Calculated properties

## Ag$_{2}$MgGeS$_{4}$(0 1 0) surface (Pmn2$_{1}$, no. 31), terminated by Ag$_{2}$S$_{2}$ over GeS
r²SCAN results
outer atoms move out from slab middle (Ag): -0.51 Å
outer atoms move out from slab middle (S): 0.12 Å

## diamond-cubic C, migration of the H interstitial, charge state -1
CCSD(T) embedded in RPA+ results
migration barrier (in all three dimensions): 2.30 eV

## Ag$_{3}$BO$_{3}$ (R$\bar{3}$c, no. 167), B monovacancy (VB)
HSE results
remark: further charges may be stable
transition level above valence band (-1/-3): 2.04 eV
transition level below conduction band (-1/-3): 0.17 eV

## Ag2CdZn3Ga2S8 (P1), (010) surface, ending in Zn2S over S, from the bulk band edges
r²SCAN results
ionization energy: 6.29 eV

## geikielite (MgTiO$_{3}$), native Mg interstitial (Mg$_{\mathrm{i}}$)
r2SCAN with HSE06 band edges results
remark: further charges may be stable
transition level above valence band (+2/0): 4.24 eV
transition level below conduction band (+2/0): 1.07 eV

## BaSbSe$_{2}$F(0 1 1) surface (P$\bar{1}$, no. 2), terminated by Ba over Se, from the bulk band edges
r2SCAN+rVV10 results
ionization energy: 4.96 eV

## La3CuSnSe7 (#173), F incorporated on the Se sublattice (F_Se), Wyckoff position 6c at (0.1, 0.25, 0.47), growth conditions giving the defect its lowest formation energy
r2SCAN+rVV10 with HSE06 band edges results
formation energy with Fermi level in mid gap: 1.75 eV

## strontium titanium oxide (Sr$_{6}$TiO$_{8}$) (Fm$\bar{3}$m, no. 225), native Ti interstitial (Ti$_{\mathrm{i}}$)
r2SCAN with HSE06 band edges results
remark: further charges may be stable
transition level above valence band (+4/+3): 2.38 eV
transition level below conduction band (+4/+3): 2.37 eV
transition level above valence band (+3/+2): 3.66 eV
transition level below conduction band (+3/+2): 1.09 eV

## Ag$_{2}$SiO$_{3}$(0 1 1) surface (P2$_{1}$2$_{1}$2$_{1}$, no. 19), terminated by Ag over half a plane of Ag and O, from the bulk band edges
r²SCAN results
electron affinity: 3.71 eV

## Ag$_{2}$CdSiSe$_{2}$S$_{2}$(0 0 1) surface (C2, no. 5), terminated by half a plane of Cd over Se, from the bulk band edges
HSE results
ionization energy: 5.98 eV

## Ag2InGaSe4 (I-4), Mg on Ga's site, in the growth that favours it most
r2SCAN+rVV10 with HSE06 band edges results
formation energy with Fermi level at valence band top (charge 0): 1.03 eV
formation energy with Fermi level at valence band top (charge -1): 1.08 eV

## K2TeI6 (P21/c), I vacancy, site 4e at 0.16 0.0 0.25
HSE results
transition level above valence band (+1/0): 1.09 eV
transition level below conduction band (+1/0): 1.08 eV
transition level above valence band (0/-1): 1.55 eV
transition level below conduction band (0/-1): 0.61 eV

## gadolinium aluminum oxide (Gd$_{3}$AlO$_{6}$) (Cmc2$_{1}$, no. 36), (1 1 0) surface, terminated by O over Gd, O and Al
r²SCAN results
filled surface states above valence top: 0.18 eV
empty surface states below conduction bottom: 0.64 eV
tensile surface stress averaged over directions: 0.2 N/m

## Zr-Ga compound ZrGa$_{2}$ (Cmmm, no. 65), (1 1 0) surface, terminated by Ga over Ga and Zr
r²SCAN results
work function: 4.70 eV

## ScSbSe$_{3}$ (P2$_{1}$/m, no. 11), antisite Sb on the Sc sublattice (SbSc), at the chemical potential limit most favorable to the defect
r2SCAN+rVV10 with HSE06 band edges results
remark: further charges may be stable
formation energy with Fermi level at valence band top (charge 0): 0.03 eV

## Ba3(AsO4)2 (R-3m), interstitial H
HSE results
transition level above valence band (+1/-1): 4.34 eV
transition level below conduction band (+1/-1): 1.94 eV

## monoclinic HfO$_{2}$ (P2$_{1}$/c, no. 14), Y-Ca pair (YHf–CaHf)
HSE results
remark: the host may rearrange around Ca_Hf–Y_Hf(-1); the host may rearrange around Ca_Hf(0)
binding energy (positive if they attract) (Ca_Hf(0) + Y_Hf(-1) → Ca_Hf–Y_Hf(-1)): 0.49 eV

## TiGeSb (P4/nmm), (001) surface, ending in Sb over Ti
r²SCAN results
work function: 4.73 eV

## BaZn$_{2}$(AsO$_{4}$)$_{2}$ (P2$_{1}$/c, no. 14), interstitial H atom (H$_{\mathrm{i}}$)
r2SCAN with HSE06 band edges results
emission width at 300 K (hole capture at charge -1): 0.72 eV

## SrZnSbF (P4/nmm), (101) surface, ending in Sb over ZnF, from the bulk band edges
r²SCAN results
electron affinity: 4.04 eV

## silver zinc aluminum selenide (AgZn$_{2}$AlSe$_{4}$) (I$\bar{4}$2m, no. 121), Zn monovacancy (VZn)
r2SCAN with HSE06 band edges results
remark: further charges may be stable
unpaired electrons (charge +2): 0.00
unpaired electrons (charge 0): 2
unpaired electrons (charge -1): 1
unpaired electrons (charge -2): 0.00

## Tl$_{2}$MnF$_{5}$·H$_{2}$O(0 1 0) surface (Cmcm, no. 63), terminated by O over 2 H, 2 F, 2 Tl and Mn$_{2}$F$_{6}$, from the bulk band edges
HSE results
electron affinity: 4.22 eV

## BeSiAsP (Cc), Nb on Si's site
r2SCAN with HSE06 band edges results
unpaired electrons (charge +1): 0.00
unpaired electrons (charge 0): 1
unpaired electrons (charge -1): 2

## SrSc2O4 (Pnma), La on Sr's site, in the growth that favours it most
r2SCAN with HSE06 band edges results
remark: further charges may be stable
formation energy with Fermi level at valence band top (charge +1): -4.07 eV